[r²SCAN+rVV10] Ba3MgUS6 (R-3c): isochoric specific heat at 298 K = 0.296 J/(g K)
[DFT-r2SCAN] ZnAl2GeN4 (I-42m): isochoric specific heat at 298 K = 0.523 J/(g K)
[r²SCAN+rVV10] TlBiTe2 (R-3m): isochoric specific heat at 298 K = 0.148 J/(g K)
[DFT-r2SCAN] perovskite potassium magnesium fluoride (Pm-3m, #221): isochoric specific heat at 298 K = 0.888 J/(g K)
[DFT-r2SCAN] CaSi2O5 (P-1): isochoric specific heat at 298 K = 0.719 J/(g K)
[DFT-r2SCAN] rhombohedral SrMg3(CO3)4 (R32, #155): isochoric specific heat at 298 K = 0.762 J/(g K)
[r²SCAN+rVV10] monoclinic ScSbS3 (P21/m, #11): isochoric specific heat at 298 K = 0.435 J/(g K)
[DFT-r2SCAN] rhombohedral SrLa2ZrO6 (R3, #146): isochoric specific heat at 298 K = 0.378 J/(g K)